Task: estimate the vdW-DF2 result for a Ge-on-Al substitution (Ge_{Al}) (site 1 of 3) in tetragonal intermetallic RuCu4Al10 (I4/mmm) (1 in 20) (remark: doubtful: it includes the strain energy of another functional's geometry).
Answer: energy of substitution 0.89 eV

Q: What does PBEsol give for the monoclinic intermetallic Ta8Nb3 (100) surface (C2/m) (7.7 Å film)?
A: The density of electronic states g(E) within roughly 0.2 eV on either side of the Fermi level is 1.198 states/eV per atom.

Q: What does HISS give for the (100) surface plane of tetragonal La5GaSe4 (lanthanum gallium selenide) (I4/m) (4.8 Å film) (remark: doubtful: it includes the strain energy of another functional's geometry)?
A: The surface energy per unit area is 0.90 J/m2.

Q: What does r²SCAN+D3(BJ) give for the tetragonal intermetallic ScRu4Sn6 (001) surface (I-42m) (9.8 Å film)?
A: The surface energy per unit area is 1.83 J/m2.

Q: What does r2SCAN give for YScTaNbO8 (P2)?
A: The ρ is 6.094 g/cc, the mean nearest-neighbor separation is 1.960 Å, the lattice constant a is 4.985 Å, the unit cell dimension b is 5.658 Å, the lattice parameter c is 5.183 Å and the angle β between the conventional lattice vectors a and c is 93.27 °.

Q: What does PET-OMat-S (machine-learned potential) give for the (010) surface of Ti4TaMn (C2/m) (4.4 Å film)?
A: The surface energy per unit area is 1.77 J/m2.

Q: What does N12 give for an isolated sheet of hexagonal AlB2N3 (P6_3/mcm) (1 layer)?
A: The electron affinity is 1.50 eV.

Q: What does HISS+SOC give for monoclinic BiIn2GaS6 (bismuth indium gallium sulfide) (P2_1/m)?
A: The theoretical band gap is 2.58 eV.